Calculated properties

r2SCAN+U predicts that monoclinic Ti4Fe2Ba2O13 (#12) has a √⟨u²⟩ per Cartesian component for Ba at 298 K of 0.091 Å, a √⟨u²⟩ per Cartesian component for Fe at 298 K of 0.069 Å, a √⟨u²⟩ per Cartesian component for Ti at 298 K of 0.065 Å and a √⟨u²⟩ per Cartesian component for O at 298 K of 0.081 Å.